First-principles data

* Na$_{3}$AsOS$_{3}$ (Cmc2$_{1}$): DFT-r2SCAN electron density of states mass 0.61 m_e, effective density of conduction states at 300 K 1.2e+19 per cm³, distance to the next conduction band 0.20 eV, hole mass 6.0 m_e, hole density of states mass 5.4 m_e, effective density of valence states at 300 K 3.2e+20 per cm³
* HfPd$_{6}$In$_{5}$ (Cmmm): DFT-r2SCAN colour CIELAB (L*) 78, colour CIELAB (a*) -2, colour CIELAB (b*) 3, colour CIELAB (C*) 4
* potassium triniobate (Cmcm): DFT-r2SCAN mean Bader charge (K) 0.89 e, mean Bader charge (Nb) 2.82 e, mean Bader charge (O) -1.17 e
* ordered In$_{0.2}$Ga$_{0.8}$ (I4/mmm): DFT-r2SCAN mean Bader charge (In) 0.36 e, mean Bader charge (Ga) -0.09 e
* ordered Mg$_{3}$In$_{0.8}$Al$_{0.2}$ (P4/mmm): DFT-r2SCAN absorption of a small sphere in water (400 to 700 nm) 7.2 μm²/μm³, absorption of a small sphere in water (700 to 1350 nm) 1.6 μm²/μm³
* C$_{14}$H$_{12}$N$_{2}$O$_{4}$ (P$\bar{1}$): r2SCAN+rVV10 field gradient Vzz (N) -10.0 ×10²¹ V/m², field gradient's asymmetry (N) 0.29, quadrupole coupling size (N) 4.96 MHz, highest NQR line (N) 4.08 MHz
* Li3OsO4 (P2/c): DFT-r2SCAN electron effective mass 11.00 m_e
* Ni$_{2}$Pt (Immm): DFT-r2SCAN colour CIELAB (L*) 87, colour CIELAB (a*) 1, colour CIELAB (b*) 1, colour CIELAB (C*) 1
* Sr$_{2}$Pt$_{4}$Al$_{3}$Sn (P$\bar{4}$m2): DFT-r2SCAN plasma frequency 4.73 eV, rms Fermi velocity 6.26 ×10⁵ m/s, resistivity times mean free path 14.6 ×10⁻¹⁶ Ω m², lowest plasma frequency 3.09 eV, highest plasma frequency 5.36 eV, resistivity times mean free path along best axis 11.4 ×10⁻¹⁶ Ω m²
* Rh$_{5}$Zn (P4/mmm): DFT-r2SCAN states at the Fermi level per eV per atom of its element (Rh 4d) 1.43, states at the Fermi level per eV per atom of its element (Zn 3d) 0.033
* Tl$_{2}$Te$_{2}$Se$_{3}$ (C2/m): r2SCAN+rVV10 mean Bader basin volume (Tl) 30.9 Å³, mean Bader basin volume (Te) 32.8 Å³, mean Bader basin volume (Se) 29.6 Å³
* La$_{2}$CuAg (Pmc2$_{1}$): DFT-r2SCAN nearest neighbours (Cu–Ag) 2.83 Å, nearest neighbours (La–Cu) 3.02 Å, nearest neighbours (La–Ag) 3.10 Å
* SrMg$_{2}$RhGa (P4/mmm): DFT-r2SCAN unscreened plasma energy of free electrons 3.63 eV, least unscreened plasma energy over polarisations 3.42 eV, lowest plasmon 11.42 eV, sunlight absorbed by an opaque piece 57 %, daylight through a 10 nm film 35 %, width of hyperbolic range 0.00 eV
* MnAsO$_{2}$At (P2$_{1}$/m): DFT-r2SCAN quadrupole coupling size (As) 173 MHz, highest NQR line (As) 94.4 MHz, field gradient Vzz (At) 45.4 ×10²¹ V/m², field gradient's asymmetry (At) 0.22
* TlY(SO$_{4}$)$_{2}$ (P$\bar{3}$m1): DFT-HSE06 calculated band gap 6.64 eV
* Rb$_{2}$MgSiS$_{4}$ (Fddd): r2SCAN+SOC valence spin splitting 0.00 meV, valence spin splitting coefficient α 0.00 eV Å, conduction spin splitting 0.00 meV, conduction spin splitting coefficient α 0.00 eV Å